Computed values

Crystal  System  Theory  Remark  ΔBE(Hf 4f7/2) vs. the substrate peak [eV]  Initial-state contribution to the Hf 4f7/2 core-level shift relative to the substrate peak [eV]  Hf 4f7/2 XPS shift due to final-state effects, measured from the substrate's own peak [eV]
HfO2(-111) (monoclinic, hydroxylated, 2.3 terminal OH nm⁻² + 2.3 bridging OH nm⁻²)  surface Hf atom (bonded to 6 O, and to C of the adsorbate; 1.6 Å below the adsorbate-free surface's top heavy atom) beside intact adsorbed (2,4-dimethylpentadienyl)(ethylcyclopentadienyl)ruthenium, 0.76 nm⁻² coverage  r2SCAN ΔSCF on r2SCAN+rVV10 geometries  its lab check passed, but had no case like this; less sure for a transition metal in a compound  0.16  0.21  -0.05